Calculated properties

Calculations on the reactant complex of the gas-phase reaction Hf(CH3O)3Cp + cyclo[OSiH2OSiH2] → Hf(OSiH2OSiH2OCH3)(CH3O)2Cp (singlet; second reactant: a molecular model of a siloxane ring of two Si; surface modeled: silica) with ωB97X-D3(BJ) yield a Hf-O distance (bond that the reaction breaks) of 2.11 Å, a Hf-O Mayer bond order (bond that the reaction breaks) of 0.53, a Si-O distance (bond that the reaction breaks) of 1.71 Å, a Si-O Mayer bond order (bond that the reaction breaks) of 1.00, a Hf-O distance (bond that the reaction forms) of 3.87 Å and a Hf-O Mayer bond order (bond that the reaction forms) of 0.00.